Calculated properties

## GaAlLa2O6 (R-3, rhombohedral)
GGA-PBEsol results
electron band mass: 1.40 m_0

## HfTiO4 (P-421m), +1% biaxial strain in the (001) plane, other dimensions held
LDA results
remark: doubtful
electron band mass: 3.16 m_0

## h-BN (P6_3/mmc, hexagonal), +1% [1-100] uniaxial strain
r2SCAN+rVV10 results
electron band mass: 0.54 m_0

## Ga2Al2S5Se (C2, monoclinic), -1.5% (001) biaxial strain
GGA-PBEsol results
electron band mass: 0.42 m_0

## C6H16O4P2 (P-1, triclinic)
HSE06+D3(BJ) results
electron band mass: 1.07 m_0

## ordered Cd0.75Zn0.25Se (P-43m, cubic), at the lattice parameters of Cd3ZnS4
MS-PBEl results
electron band mass: 0.10 m_0

## InGaS3 (R3m)
vdW-DF2 results
electron band mass: 0.25 m_0

## MgInCl5 (Immm)
MS2 results
electron band mass: 0.43 m_0